Calculated properties

pseudomorphic Pt on Rh(110) by r2SCAN+rVV10 (remark: this method missed its lab check on wetting; the slab's magnetism may be an artefact) -> energy per atom to add monolayer 1 from the unstrained bulk metal (negative if it wets) -0.29 eV, energy per atom to add monolayer 2 from the unstrained bulk metal -0.06 eV, energy per atom to add monolayer 3 from the unstrained bulk metal 0.06 eV, change in surface energy from the first monolayer, against the bulk metal -0.46 J/m², binding energy per atom of the first monolayer against free atoms (positive if bound) 6.40 eV, energy per atom to bury the first monolayer under the substrate's top layer 0.18 eV
Ag(100) substrate with a pseudomorphic Ru coating by rev-vdW-DF2 (remark: the same calculation in r2SCAN+rVV10 missed its lab check on wetting) -> energy per atom to add monolayer 1 from the unstrained bulk metal (negative if it wets) 2.26 eV, energy per atom to add monolayer 2 from the unstrained bulk metal -0.42 eV, energy per atom to add monolayer 3 from the unstrained bulk metal 0.85 eV, change in surface energy from the first monolayer, against the bulk metal 4.29 J/m², binding energy per atom of the first monolayer against free atoms (positive if bound) 4.90 eV, energy per atom to bury the first monolayer under the substrate's top layer -0.66 eV
pseudomorphic Zr on V(100) by r2SCAN+rVV10 (remark: this method missed its lab check on wetting; the slab's magnetism may be an artefact) -> energy per atom to add monolayer 1 from the unstrained bulk metal (negative if it wets) -0.44 eV, energy per atom to add monolayer 2 from the unstrained bulk metal 0.34 eV, energy per atom to add monolayer 3 from the unstrained bulk metal -0.10 eV, change in surface energy from the first monolayer, against the bulk metal -0.79 J/m², binding energy per atom of the first monolayer against free atoms (positive if bound) 6.39 eV, energy per atom to bury the first monolayer under the substrate's top layer 0.96 eV
pseudomorphic Ir on Ag(110) by RPBE (remark: the same calculation in r2SCAN+rVV10 missed its lab check on wetting) -> energy per atom to add monolayer 1 from the unstrained bulk metal (negative if it wets) 2.32 eV, change in surface energy from the first monolayer, against the bulk metal 2.96 J/m², binding energy per atom of the first monolayer against free atoms (positive if bound) 4.21 eV, energy per atom to bury the first monolayer under the substrate's top layer -0.65 eV
pseudomorphic Pd on Rh(111) by GGA-PBEsol (remark: the same calculation in r2SCAN+rVV10 missed its lab check on wetting) -> energy per atom to add monolayer 1 from the unstrained bulk metal (negative if it wets) -0.27 eV, energy per atom to add monolayer 2 from the unstrained bulk metal 0.00 eV, energy per atom to add monolayer 3 from the unstrained bulk metal 0.04 eV, change in surface energy from the first monolayer, against the bulk metal -0.69 J/m², binding energy per atom of the first monolayer against free atoms (positive if bound) 4.71 eV, energy per atom to bury the first monolayer under the substrate's top layer 0.48 eV
pseudomorphic Pt on V(110) by RPBE (remark: the same calculation in r2SCAN+rVV10 missed its lab check on wetting) -> energy per atom to add monolayer 1 from the unstrained bulk metal (negative if it wets) -1.11 eV, energy per atom to add monolayer 2 from the unstrained bulk metal 0.24 eV, energy per atom to add monolayer 3 from the unstrained bulk metal 0.30 eV, change in surface energy from the first monolayer, against the bulk metal -2.77 J/m², binding energy per atom of the first monolayer against free atoms (positive if bound) 5.94 eV, energy per atom to bury the first monolayer under the substrate's top layer 0.76 eV
epitaxial Co film lattice-matched in plane to bare Ta-terminated θ-TaN(0001) by r2SCAN+rVV10 (remark: this method missed its lab check on wetting; the slab's magnetism may be an artefact; the reference is hcp Co, though this method puts fcc lower) -> energy per atom to add monolayer 1 from the unstrained bulk metal (negative if it wets) -0.13 eV, energy per atom to add monolayer 2 from the unstrained bulk metal 0.36 eV, energy per atom to add monolayer 3 from the unstrained bulk metal 0.48 eV, change in surface energy from the first monolayer, against the bulk metal -0.29 J/m²
Ni(111) substrate with a pseudomorphic Cu coating by RPBE (remark: the same calculation in r2SCAN+rVV10 missed its lab check on wetting; the program warned about an electronic state) -> energy per atom to add monolayer 1 from the unstrained bulk metal (negative if it wets) -0.14 eV, change in surface energy from the first monolayer, against the bulk metal -0.41 J/m², binding energy per atom of the first monolayer against free atoms (positive if bound) 3.18 eV
W(100) substrate with a pseudomorphic Pt coating by RPBE (remark: the same calculation in r2SCAN+rVV10 missed its lab check on wetting) -> energy per atom to add monolayer 1 from the unstrained bulk metal (negative if it wets) -1.40 eV, energy per atom to add monolayer 2 from the unstrained bulk metal -0.15 eV, energy per atom to add monolayer 3 from the unstrained bulk metal 0.36 eV, change in surface energy from the first monolayer, against the bulk metal -2.19 J/m², binding energy per atom of the first monolayer against free atoms (positive if bound) 6.22 eV, energy per atom to bury the first monolayer under the substrate's top layer 2.02 eV
V(100) substrate with a pseudomorphic Hf coating by RPBE (remark: the same calculation in r2SCAN+rVV10 missed its lab check on wetting; the slab's magnetism may be an artefact) -> energy per atom to add monolayer 1 from the unstrained bulk metal (negative if it wets) -0.23 eV, energy per atom to add monolayer 2 from the unstrained bulk metal 0.31 eV, energy per atom to add monolayer 3 from the unstrained bulk metal 0.00 eV, change in surface energy from the first monolayer, against the bulk metal -0.41 J/m², binding energy per atom of the first monolayer against free atoms (positive if bound) 6.13 eV, energy per atom to bury the first monolayer under the substrate's top layer 0.92 eV
Ir(110) substrate with a pseudomorphic Pt coating by r2SCAN+rVV10 (remark: this method missed its lab check on wetting) -> energy per atom to add monolayer 1 from the unstrained bulk metal (negative if it wets) -0.55 eV, energy per atom to add monolayer 2 from the unstrained bulk metal -0.12 eV, energy per atom to add monolayer 3 from the unstrained bulk metal 0.10 eV, change in surface energy from the first monolayer, against the bulk metal -0.85 J/m², binding energy per atom of the first monolayer against free atoms (positive if bound) 6.66 eV, energy per atom to bury the first monolayer under the substrate's top layer 0.79 eV
pseudomorphic Pt film on the bare ZrN(100) surface by GGA-PBEsol (remark: the same calculation in r2SCAN+rVV10 missed its lab check on wetting; includes a change of the substrate itself) -> energy per atom to add monolayer 1 from the unstrained bulk metal (negative if it wets) 1.17 eV, energy per atom to add monolayer 2 from the unstrained bulk metal -0.10 eV, change in surface energy from the first monolayer, against the bulk metal 1.78 J/m²
Nb(110) substrate with a pseudomorphic Ni coating by RPBE (remark: the same calculation in r2SCAN+rVV10 missed its lab check on wetting) -> energy per atom to add monolayer 1 from the unstrained bulk metal (negative if it wets) -0.23 eV, energy per atom to add monolayer 2 from the unstrained bulk metal 0.61 eV, energy per atom to add monolayer 3 from the unstrained bulk metal 0.34 eV, change in surface energy from the first monolayer, against the bulk metal -0.47 J/m², binding energy per atom of the first monolayer against free atoms (positive if bound) 4.36 eV, energy per atom to bury the first monolayer under the substrate's top layer 0.42 eV
pseudomorphic Pt on Mg(0001) by GGA-PBEsol (remark: the same calculation in r2SCAN+rVV10 missed its lab check on wetting) -> energy per atom to add monolayer 1 from the unstrained bulk metal (negative if it wets) 0.16 eV, energy per atom to add monolayer 2 from the unstrained bulk metal 1.01 eV, energy per atom to add monolayer 3 from the unstrained bulk metal 0.18 eV, change in surface energy from the first monolayer, against the bulk metal 0.30 J/m², energy per atom to bury the first monolayer under the substrate's top layer -1.10 eV
Nb(110) substrate with a pseudomorphic Re coating by rev-vdW-DF2 (remark: the same calculation in r2SCAN+rVV10 missed its lab check on wetting) -> energy per atom to add monolayer 1 from the unstrained bulk metal (negative if it wets) 0.30 eV, energy per atom to add monolayer 2 from the unstrained bulk metal 0.58 eV, energy per atom to add monolayer 3 from the unstrained bulk metal 0.17 eV, change in surface energy from the first monolayer, against the bulk metal 0.63 J/m², binding energy per atom of the first monolayer against free atoms (positive if bound) 7.78 eV, energy per atom to bury the first monolayer under the substrate's top layer -0.47 eV
Ag(110) substrate with a pseudomorphic Cu coating by RPBE (remark: the same calculation in r2SCAN+rVV10 missed its lab check on wetting) -> energy per atom to add monolayer 1 from the unstrained bulk metal (negative if it wets) 0.48 eV, change in surface energy from the first monolayer, against the bulk metal 0.61 J/m², binding energy per atom of the first monolayer against free atoms (positive if bound) 2.56 eV, energy per atom to bury the first monolayer under the substrate's top layer -0.05 eV
pseudomorphic molybdenum on a single layer of MoS2 by r2SCAN+rVV10 (remark: this method missed its lab check on wetting) -> energy per atom to add monolayer 1 from the unstrained bulk metal (negative if it wets) 2.57 eV, energy per atom to add monolayer 2 from the unstrained bulk metal 0.02 eV, energy per atom to add monolayer 3 from the unstrained bulk metal 0.64 eV, change in surface energy from the first monolayer, against the bulk metal 4.73 J/m², binding energy per atom of the first monolayer against free atoms (positive if bound) 3.41 eV
Ir(100) substrate with a pseudomorphic Pd coating by rev-vdW-DF2 (remark: the same calculation in r2SCAN+rVV10 missed its lab check on wetting) -> energy per atom to add monolayer 1 from the unstrained bulk metal (negative if it wets) -0.54 eV, energy per atom to add monolayer 2 from the unstrained bulk metal -0.03 eV, energy per atom to add monolayer 3 from the unstrained bulk metal 0.05 eV, change in surface energy from the first monolayer, against the bulk metal -1.16 J/m², binding energy per atom of the first monolayer against free atoms (positive if bound) 4.56 eV, energy per atom to bury the first monolayer under the substrate's top layer 0.95 eV
pseudomorphic Ta film on the bare TiN(100) surface by rev-vdW-DF2 (remark: the same calculation in r2SCAN+rVV10 missed its lab check on wetting) -> energy per atom to add monolayer 1 from the unstrained bulk metal (negative if it wets) 0.88 eV, energy per atom to add monolayer 2 from the unstrained bulk metal 0.09 eV, energy per atom to add monolayer 3 from the unstrained bulk metal 0.18 eV, change in surface energy from the first monolayer, against the bulk metal 1.59 J/m², binding energy per atom of the first monolayer against free atoms (positive if bound) 7.37 eV
pseudomorphic Ir on Cu(100) by r2SCAN+rVV10 (remark: this method missed its lab check on wetting) -> energy per atom to add monolayer 1 from the unstrained bulk metal (negative if it wets) 0.81 eV, energy per atom to add monolayer 2 from the unstrained bulk metal 0.48 eV, energy per atom to add monolayer 3 from the unstrained bulk metal 0.37 eV, change in surface energy from the first monolayer, against the bulk metal 2.04 J/m², binding energy per atom of the first monolayer against free atoms (positive if bound) 6.77 eV, energy per atom to bury the first monolayer under the substrate's top layer -0.17 eV
Au(111) substrate with a pseudomorphic Al coating by GGA-PBEsol (remark: the same calculation in r2SCAN+rVV10 missed its lab check on wetting) -> energy per atom to add monolayer 1 from the unstrained bulk metal (negative if it wets) -0.32 eV, energy per atom to add monolayer 2 from the unstrained bulk metal -0.09 eV, energy per atom to add monolayer 3 from the unstrained bulk metal 0.05 eV, change in surface energy from the first monolayer, against the bulk metal -0.71 J/m², binding energy per atom of the first monolayer against free atoms (positive if bound) 4.13 eV, energy per atom to bury the first monolayer under the substrate's top layer -0.33 eV
Au(110) substrate with a pseudomorphic Ir coating by GGA-PBEsol (remark: the same calculation in r2SCAN+rVV10 missed its lab check on wetting; includes a change of the substrate itself; a form with a torn or sheared substrate is lower) -> energy per atom to add monolayer 1 from the unstrained bulk metal (negative if it wets) 2.07 eV, change in surface energy from the first monolayer, against the bulk metal 2.81 J/m², binding energy per atom of the first monolayer against free atoms (positive if bound) 6.31 eV, energy per atom to bury the first monolayer under the substrate's top layer -0.56 eV
Nb(100) substrate with a pseudomorphic Rh coating by rev-vdW-DF2 (remark: the same calculation in r2SCAN+rVV10 missed its lab check on wetting) -> energy per atom to add monolayer 1 from the unstrained bulk metal (negative if it wets) -1.21 eV, energy per atom to add monolayer 2 from the unstrained bulk metal 0.65 eV, energy per atom to add monolayer 3 from the unstrained bulk metal 0.22 eV, change in surface energy from the first monolayer, against the bulk metal -1.79 J/m², binding energy per atom of the first monolayer against free atoms (positive if bound) 7.33 eV, energy per atom to bury the first monolayer under the substrate's top layer 0.79 eV
pseudomorphic Cu on monolayer h-BN by r2SCAN+rVV10 (remark: this method missed its lab check on wetting) -> energy per atom to add monolayer 1 from the unstrained bulk metal (negative if it wets) 0.94 eV, energy per atom to add monolayer 2 from the unstrained bulk metal 0.17 eV, energy per atom to add monolayer 3 from the unstrained bulk metal -0.02 eV, change in surface energy from the first monolayer, against the bulk metal 2.79 J/m², binding energy per atom of the first monolayer against free atoms (positive if bound) 3.19 eV